First-principles data

Within DD-PBE0 on HSE06 geometries, the vacancy–tellurium complex (V_Ga–Te_As) in zinc blende gallium monoarsenide (F-43m) (charge 0, spin 1, about C3v symmetry, nucleus: As with 4 Ga at 2.45 to 2.47 Å, 4.11 Å from the atom with the most spin, mean of 3 alike) (remark: the ground state is unsure; probably depends on the cell's size) is found to have a quadrupole coupling eQVzz/h of ⁷⁵As of 7.32 MHz and a net spin on the atom (in its Voronoi cell) of 0.031 electrons.

Within hybrid DFT (HSE06), W on Hf's site next to a vacancy of O in monoclinic HfO2 (P21/c) (charge -2, spin 1, on the O site with 3 Hf at a mean 2.08 Å, about C1 symmetry, nucleus: W with 4 O at 2.06 to 2.18 Å and 2 Hf at 2.75 to 2.77 Å, part of the defect and with the most spin) (remark: transition-metal guests' couplings missed their lab check; the ground state is unsure; the orbital term is left out, and may be large; the isotropic part lacks core polarization; in a test radical the isotropic part was over 25% off the all-electron value) is found to have an axial ¹⁸³W hyperfine coupling b (A∥ = a + 2b) of 13.1 MHz.

interstitial F near the interface of amorphous HfO2 on amorphous In3GaZn2O8 (0.6 Å into the amorphous HfO2 from interface 2, bonded to 1 Hf at charge +1, bonded to 2 Hf at charge -1) was studied in hybrid DFT (HSE06) (remark: one site in one model; a metastable level; includes a wider rearrangement of the stack; not converged with the cell's size; this method missed its lab check), where its transition level above valence band of amorphous In3GaZn2O8 (0/-1) equals 1.05 eV, its transition level below conduction band of amorphous In3GaZn2O8 (0/-1) equals 1.21 eV, its transition level above valence band of amorphous HfO2 (0/-1) equals 1.01 eV and its transition level below conduction band of amorphous HfO2 (0/-1) equals 4.54 eV.

Within hybrid DFT (HSE06), the hydrogen–aluminum complex (H_i–Al_Si) in zircon-type ZrSiO4 (charge -1, spin 1/2, about C1 symmetry, nucleus: Si with 4 O at 1.62 to 1.63 Å, 2.98 Å from the atom with the most spin) (remark: this charge is never the stable one; the isotropic part lacks core polarization) is found to have a principal ²⁹Si hyperfine value (smallest in size) of -0.72 MHz, a principal ²⁹Si hyperfine value (middle in size) of -0.79 MHz and a principal ²⁹Si hyperfine value (largest in size) of -2.04 MHz.

The sodium–copper complex (Na_Zn–Cu_Zn) in wurtzite zinc monoxide (charge -1, spin 1/2, about Cs symmetry, nucleus: O with 1 Cu at 1.86 Å, 2 Zn at 1.92 Å and 1 Na at 2.22 Å, 1.86 Å from the atom with the most spin) was studied in hybrid DFT (HSE06), where its net p spin on the atom (in its PAW sphere) equals 0.085 electrons.

Within HSE06 on r2SCAN geometries, an O atom (bonded to 1 Ga and 3 Zn; 3.20 Å from the defect) at an O vacancy holding two H (charge +2; as one H on metal and a hydroxyl; the missing O was bonded to 1 Ga and 2 Zn; nearest metals Ga at 1.7 Å, Zn at 2.1 Å, Zn at 2.1 Å, Zn at 2.9 Å and Zn at 3.8 Å) in Ga-Zn-O in the amorphous phase (Ga:Zn at. ratio 1:1) (remark: such values missed their lab check; a learned potential made the glass) is found to have a quadrupole coupling C_Q of ¹⁷O of 1.36 MHz.

gaseous SiF3(acac) (name: (acetylacetonato)trifluorosilane) was studied in G0W0@ωB97X-D3(BJ)//ωB97X-D3(BJ), where its binding energy of occupied level 19 (counted from the highest, with levels of like energy grouped) equals 18.6 eV.

Within ωB97X-D3(BJ), the activated complex through which MoO2Br2 and Ga(CH3)3 exchange ligands in the gas phase to form MoO2(CH3)Br and Ga(CH3)2Br (singlet reaction channel) is found to have a magnitude of the imaginary frequency of 108 cm-1, a O-Ga distance (additional bond between the two reactants) of 2.19 Å, a O-Ga Mayer bond order (additional bond between the two reactants) of 0.19 and a total Hirshfeld charge on the first reactant's atoms of 0.06 e.

Within BEEF-vdW on rescaled rev-vdW-DF2 geometries, O migration toward the interior of iridium at its stepped (211) surface (O overlayer of areal density 15.1 nm⁻² (11 atoms per cell), most weakly held atom penetrating from its optimal site no more than 2.15 Å beneath the surface to its optimal site 2.15 to 4.3 Å beneath it, remainder left adsorbed) (remark: not checked against measurements) is found to have an overall barrier (without zero-point energy) of 3.71 eV.

gaseous GeMeF2 (name: difluoro(methyl)germanium) was studied in G0W0@ωB97X-D3(BJ)//ωB97X-D3(BJ) (remark: not checked against measurements), where its binding energy of occupied level 7 (counted from the highest, with levels of like energy grouped) equals 15.2 eV, its binding energy of occupied level 8 (counted from the highest, with levels of like energy grouped) equals 15.2 eV, its binding energy of occupied level 9 (counted from the highest, with levels of like energy grouped) equals 15.4 eV, its binding energy of occupied level 10 (counted from the highest, with levels of like energy grouped) equals 15.4 eV, its binding energy of occupied level 11 (counted from the highest, with levels of like energy grouped) equals 15.5 eV and its binding energy of occupied level 12 (counted from the highest, with levels of like energy grouped) equals 15.8 eV.

Within r2SCAN+rVV10, the reaction Co* + F* + Al(CH3)3(g) → Co(CH3)* + AlF(CH3)2(g) at a top Co atom (originally bonded to 5 F) on CoF2(110) (surface unit cell of 1.25 nm²) (remark: not checked against measurements) is found to have a reaction energy of the ligand's uptake of 0.09 eV.

Within r2SCAN+rVV10 on rescaled r2SCAN geometries, F trapped at a vacancy of Al in Ti2AlN (P63/mmc) (F next to 3 Ti) (remark: not checked against measurements) is found to have a binding energy of interstitial F to the vacancy (positive if they attract, without zero-point energy) of 2.06 eV and a binding energy of interstitial F to the vacancy (positive if they attract, with zero-point energy from r2SCAN) of 2.04 eV.

O-vacancy defect near the interface between Al2SiO5 and GaN(0001) (depth 1.1 Å in a-Al2SiO5 from interface 2 (N-face GaN (000-1) against Al2SiO5), site coordinated by 2 Al and 1 Si) was studied in TASK (remark: one site in one model; a metastable level in HSE06; a lower structure may be missing; the same calculation in HSE06 missed its lab check), where its transition level above valence band of GaN (+2/+1) equals 2.81 eV.

the surface reaction HfBr4(ads) + H(ads) → HfBr3(ads) + HBr(ads) on Si-terminated HfSi(210) (lattice parameters b < c < a) was studied in rev-vdW-DF2 (remark: this method missed its lab check; the saddle is only one stage's, and another may be higher; DFT didn't follow the whole path), where its activation barrier from the separately adsorbed reactants equals 1.96 eV.

Within LAK with a full core hole on r2SCAN geometries, an O atom (of a hydroxyl; neighbours Ga at 1.84 Å (which has 4 O), In at 2.15 Å (6 O); H at 0.987 Å; 0.99 Å from the defect) at interstitial H (charge +1; as a hydroxyl; nearest metals Ga at 2.2 Å, Ga at 2.5 Å, In at 2.6 Å, Ga at 2.8 Å and Ga at 3.0 Å) in In-Ga-O in the amorphous phase (In:Ga at. ratio 1:5) (broadening of 1 eV, energy axis shifted so the ZnO peak matches experiment) (remark: not checked against measurements; a learned potential made the glass) is found to have a peak cross-section of the O K-edge absorption (1st of 2 peaks) of 1.03 Mb and a peak cross-section of the O K-edge absorption (2nd of 2 peaks) of 1.40 Mb.

the reaction Ru(C2H5)Cp(CO)2* → Ru(C2H5)(CO)2* + (Cp)* on Ru(10-11) was studied in harmonic transition-state theory on optB88-vdW//rev-vdW-DF2 (remark: the same calculation in rev-vdW-DF2 missed its lab check on barriers; DFT didn't follow the whole path), where its log10 of the forward rate constant in s⁻¹ (200 °C) equals 10.8, its log10 of the forward rate constant in s⁻¹ (300 °C) equals 11.2, its log10 of the forward rate constant in s⁻¹ (400 °C) equals 11.5, its log10 of the backward rate constant in s⁻¹ (300 °C, per site at unit coverages) equals -2.4 and its log10 of the reaction probability per collision from the gas (300 °C) equals 0.0.

Within HSE06-D3(BJ)//r2SCAN+rVV10, the reaction Pd* + 2 Cl* + CH3OH(g) → Pd vacancy + PdCl(OCH3)(g) + HCl(g) at a top Pd atom (originally bonded to 4 Cl) on α-PdCl2(110) (surface unit cell of 1.55 nm²) (remark: r2SCAN+rVV10 missed its lab check on which materials etch) is found to have an overall reaction energy per atom removed of 6.16 eV.

An O atom (neighbours Ga at 1.84 Å (which has 4 O), In at 2.15 Å (5 O), In at 2.16 Å (6 O); 3.11 Å from the defect) at an O vacancy with one H 2.1 Å away (charge -1; as H on metal; the missing O was bonded to 2 In and 1 Ga; the metals nearest to the vacant site are Ga at 1.5 Å, In at 1.7 Å, In at 2.3 Å, Ga at 3.8 Å and In at 3.9 Å) in non-crystalline In–Ga–Zn oxide with [In]:[Ga]:[Zn] = 2:1:1 was studied in HSE06 on r2SCAN geometries (remark: such values missed their lab check; a learned potential made the glass; metals trap two of the electrons, and in HSE06 such forms are almost never as stable as charge +1), where its quadrupole coupling C_Q of ¹⁷O equals -4.13 MHz and its field-gradient asymmetry η equals 0.80.

Within optB88-vdW//rev-vdW-DF2, HfI* → Hf* + I* on HfN(100) (Hf/N termination) (remark: the same calculation in rev-vdW-DF2 missed its lab check; the top lies below the separated reactants or products) is found to have an activation barrier from the adsorbed reactant of 0.43 eV.

Within DD-RSH-CAM, an yttrium-for-lanthanum substitution (Y_La) in rhombohedral lanthanum aluminium oxide (R-3c) (remark: this charge state isn't settled) is found to have a distance from the Y atom to its nearest neighbour, O (charge +2) of 2.31 Å, a displacement of the Y atom from the lattice site (charge +2) of 0.33 Å, a distance from the Y atom to its nearest neighbour, O (charge 0) of 2.37 Å and a displacement of the Y atom from the lattice site (charge 0) of 0.07 Å.

The tantalum–lanthanum complex (Ta_Zr–La_Zr) in m-zirconium(IV) oxide (charge +1, spin 1/2, about C1 symmetry, nucleus: O with 3 Zr at 2.06 to 2.16 Å, 2.79 Å from the atom with the most spin) was studied in r2SCAN on HSE06 geometries (remark: a lower, rearranged state exists; in a test radical the isotropic part was over 25% off the all-electron value), where its isotropic ¹⁷O hyperfine coupling a equals -5.20 MHz and its axial ¹⁷O hyperfine coupling b (A∥ = a + 2b) equals -4.79 MHz.

Randomly distributed substitutional Ag on Ti sites in titanium disilicide (TiSi2) (Fddd) (defect-to-lattice-site ratio 6.2:100, corresponding to 19% of the titanium positions) was studied in DFT-PBEsol, where its density of states at the Fermi level equals 0.36 states/(eV atom).

A C atom (bonded to H and 2 C; C-C 1.39 Å; the lower in binding energy of 2 such) of gaseous benzenethiol (PhSH) (isolated gas-phase molecule) was studied in all-electron r2SCAN ΔSCF on r2SCAN+rVV10 geometries, where its core-level C 1s binding-energy shift (relative to C bonded to 4 H in gaseous CH4) equals -0.76 eV.

Within DFT (r2SCAN), an extra C atom in amorphous Ti35Al15N50 (mean over cells, at the most stable site) (remark: a most stable site has a host atom moved to another place, and a lower one may have been missed; a learned potential made the glass) is found to have a distance from C to the nearest host atom of 1.97 Å and a coordination number of C of 5.7.